Computed values

Formula; Symmetry; Case; experiment; Method; Remark; Electron effective mass [m_0]
spinel Lu2CdS4; -; -; -; GGA-PBE; -; 0.22
BaZrO3; I4/mcm, #140; -; -; GGA-PBEsol; -; 0.46
CdVBiO6; P-1, #2; -; -; PBE+U; -; 0.89
Ba2TiPbO6; Fm-3m, #225; -; -; TASK; -; 0.36
ilmenite CdSnO3; R-3, #148; +1.6% uniaxial strain along [0001]; -; GGA-PBEsol; -; 0.16
Cd4SeS3; P-43m; -; -; PBEsol+D3(BJ); -; 0.09
pyrite-type RuS2; -; -; -; GGA-PBE; -; 0.36
SnGeSSe; Pm, #6; -1% biaxial strain in the (001) plane; -; GGA-PBEsol; -; 0.22
Hf2GeSiO8; I-4, #82; -2% biaxial strain in the (100) plane; -; GGA-PBE; -; 1.23
WO3; Cmcm; +2.4% uniaxial strain along [001]; unstrained WO3 (P21/c): electron mass = 0.9 m_e (298 K, approximate value); GGA-PBE; -; 0.33
WMo2S6; P3m1, #156; -; -; PBE+D3(BJ); -; 0.60
In2YAlN4; P3m1, #156; -; -; DFT-LDA; -; 0.15
Y2TaNbO8; P2; -; -; LAK; -; 3.48
La2ScAlO6; P-6m2; -; -; GGA-PBEsol; -; 0.99
Na2Mn2AsSb; P4mm, #99; -; -; GGA-PBEsol; doubtful: the gap is so narrow that the bands may be inverted; 2.13
CsGeI2Br; Pmmm; +2% biaxial strain in the (001) plane; -; r²SCAN; -; 0.22
GeSi3O8; Fmm2, #42; at 12 GPa; -; GGA-PBEsol; -; 0.68
Sn3ZnO4; -; ultrathin sheet, +3% biaxial strain in its plane; -; GGA-PBE; -; 0.51
Cd4SeSTe2; Pm, #6; -; -; r²SCAN; -; 0.10
B1 RbI; -; at 4.5 GPa; RbI (Fm-3m) at ambient pressure: electron mass = 0.72 m_e (polaron mass, cyclotron resonance); r²SCAN; -; 0.47
Cu6TaVSe8; P-4m2; -2% biaxial strain in the (001) plane; -; GGA-PBEsol; -; 1.23
GeBi4Te7; P-3m1, #164; +1.2% uniaxial strain along [11-20]; GeBi4Te7 (P-3m1): electron mass = 0.27 m_e (298 K, conductivity mass, strongly degenerate n-type, plasma-edge reflectivity); DFT-LDA; -; 0.10
SrSnZr2O6; Pmm2, #25; -; -; GGA-PBEsol; -; 0.74
RbBiO2; R-3m; -; -; PBE+D3(BJ); -; 0.34
AgPO3; R3m, #160; -; -; DFT-LDA; -; 0.43
Pb2AlTaO6; P4/mmm, #123; -; -; GGA-PBEsol; doubtful; 0.41
Al4P3As; Cm; -3.6% uniaxial strain along [010]; -; GGA-PBE; -; 0.33
ZnSnO2; I4mm, #107; -; -; PBE+D3(BJ); -; 0.24
ScGaInAlO6; Cm; -; -; GGA-PBEsol; -; 0.33
As2Se5; Fdd2, #43; -; -; PBE+D3(BJ); doubtful; 0.48
K2ZrWCl6; P-3m1; -; -; GGA-PBE; -; 0.09
α-NaS; -; +0.8% biaxial strain in the (0001) plane; -; PBE+D3(BJ); -; 0.38